Simulation summary

We ran r2SCAN-L on neutral silver on the scandium site (Ag_{Sc}) (8-fold site) in Sc₄Ag₂CuAl in #166 (cell size N_atoms = 32) and found that its density of states within about 0.4 eV of the Fermi energy is 0.820 states/eV per atom. We ran r2SCAN+SOC on Hf₂Nb₃TiC₆ in #12 and found that its density of states within about 0.4 eV of the Fermi energy is 0.295 states/eV per atom. We ran LDA on a neutral Cr vacancy in Ta2CrB6 in P6/mmm (36-atom cell) and found that its density of states within about 0.4 eV of the Fermi energy is 0.379 states/eV per atom and its spin polarization near the Fermi level is 1.62 %. When a neutral Ag interstitial in PdAg15 in P-6m2 (32-atom cell) is calculated with PBEsol, the density of states within about 0.4 eV of the Fermi energy is 0.294 states/eV per atom. We ran HSE06 on TaAg₂Pt₂ in #8 and found that its density of states within about 0.4 eV of the Fermi energy is 0.298 states/eV per atom and its mixing energy relative to TaAg₄ and TaPt₄ in the I4/m structure is -182.7 meV atom⁻¹. When Ba₃In₂Sn₃ in #11 is calculated with PBEsol, the density of states within about 0.4 eV of the Fermi energy is 0.440 states/eV per atom. We ran r2SCAN+SOC on a niobium-on-titanium substitution (Nb_{Ti}) (site 3 of 3) in HfTi₃Al₂C₂ in #156 (1 of 12 replaced) and found that its density of states within about 0.4 eV of the Fermi energy is 0.349 states/eV per atom. We ran r2SCAN+rVV10 on In5Al in Fmmm and found that its density of states within about 0.4 eV of the Fermi energy is 0.427 states/eV per atom. When Mo substituting for Ta in TaNb2Al in P4/mmm (1 in 8) is calculated with BLYP, the density of states within about 0.4 eV of the Fermi energy is 0.736 states/eV per atom. We ran HSE06 on a lead-on-antimony substitution (Pb_{Sb}) in SrPdSb in #194 (1 of 8 replaced) and found that its density of states within about 0.4 eV of the Fermi energy is 0.476 states/eV per atom. When a phosphorus-on-nitrogen substitution (P_{N}) (site 4 of 6) in TiTa₃W₂N₆ in #156 (dopant: P, 16.7%) is calculated with PBEsol, the density of states within about 0.4 eV of the Fermi energy is 0.388 states/eV per atom, the spin polarization near the Fermi level is -1.71 %, the M_tot per cell is 0.130 Bohr magnetons and the highest spin magnetic moment among all atomic sites is 0.060 Bohr magnetons. We ran HSE06 on a magnesium-on-zinc substitution (Mg_{Zn}) in BaZnIn₃ in #107 (1 of 5 replaced) and found that its density of states within about 0.4 eV of the Fermi energy is 0.310 states/eV per atom. We ran r2SCAN+SOC on neutral titanium on the arsenic site (Ti_{As}) (next to 3 Ti and 3 Zr) in Zr₃TiSb₂As₂ in #156 (cell size N_atoms = 32) and found that its density of states within about 0.4 eV of the Fermi energy is 0.546 states/eV per atom. When neutral tantalum on the niobium site (Ta_{Nb}) in TaNbCo₃Al₃ in #99 (cell size N_atoms = 32) is calculated with PBEsol, the density of states within about 0.4 eV of the Fermi energy is 0.827 states/eV per atom, the spin polarization near the Fermi level is 1.28 %, the M_tot per cell is 1.323 Bohr magnetons and the highest spin magnetic moment among all atomic sites is 0.116 Bohr magnetons. We ran TM on substitutional arsenic (As_{Nb}) in Nb (niobium metal) in #229 (dopant: As, 3.12%) and found that its density of states within about 0.4 eV of the Fermi energy is 1.274 states/eV per atom. When the neutral lanthanum self-interstitial (Laᵢ) in La₂Ni₄InGa₃ in #115 (cell size N_atoms = 30) is calculated with PBEsol, the density of states within about 0.4 eV of the Fermi energy is 0.613 states/eV per atom. When MgScNiCu in #216 is calculated with LDA, the density of states within about 0.4 eV of the Fermi energy is 0.663 states/eV per atom. We ran AM05 on Cu₆BiO₈ in #225 and found that its density of states within about 0.4 eV of the Fermi energy is 0.566 states/eV per atom. When the neutral hydrogen interstitial (Hᵢ) in Sc₆NbO₁₂ in #148 (cell size N_atoms = 38) is calculated with rev-vdW-DF2, the density of states within about 0.4 eV of the Fermi energy is 0.496 states/eV per atom. When a gallium-on-aluminum substitution (Ga_{Al}) in L21 Co₂FeAl (1 of 8 replaced) is calculated with HLE17, the density of states within about 0.4 eV of the Fermi energy is 0.301 states/eV per atom, the spin polarization near the Fermi level is 5.99 %, the M_tot per cell is 39.99 Bohr magnetons and the highest spin magnetic moment among all atomic sites is 2.892 Bohr magnetons. We ran r2SCAN on a sheet of TaW2SnS8 and found that its density of states within about 0.4 eV of the Fermi energy is 0.275 states/eV per atom. When CaNiGe in #129 is calculated with HSE06, the density of states within about 0.4 eV of the Fermi energy is 0.524 states/eV per atom. We ran r2SCAN on a neutral niobium monovacancy (V_{Nb}) (site 1 of 2) in Ti₃Nb₂Ru₆Al in #25 (cell size N_atoms = 24) (remark: doubtful: the average over energy may be far from the value at the Fermi level itself, and can even change the other way) and found that its density of states within about 0.4 eV of the Fermi energy is 0.356 states/eV per atom. We ran PBEsol on VNi₅ in #65 and found that its density of states within about 0.4 eV of the Fermi energy is 1.127 states/eV per atom.